Task: estimate the PBEsol on HSE06 geometries result for a pair made of gallium replacing hafnium and yttrium replacing hafnium (GaHf–YHf) in ordered Hf0.5Zr0.5O2 in Pc (polar orthorhombic phase, Hf and Zr in alternate (001) planes, charge -1, spin 1/2, about C1 symmetry, nucleus: O with 1 Ga at 1.95 Å, 1 Zr at 2.27 Å and 1 Y at 2.52 Å, with the most spin) (remark: a lower, rearranged state exists).
Answer: isotropic hyperfine parameter a for ¹⁷O -28.7 MHz, electron–nuclear dipolar coupling constant T for ¹⁷O (A∥ = A_iso + 2T) -80.0 MHz, ¹⁷O quadrupolar coupling constant CQ -7.41 MHz and net spin within the atom's Voronoi cell 0.532 electrons